Calculated properties

Crystal  Space group  Method  Wavelength (dip in reflectance) [nm]  Reflectance (dip in reflectance) [%]
hexagonal BaAlGe  P-6m2, hexagonal  r²SCAN  460  32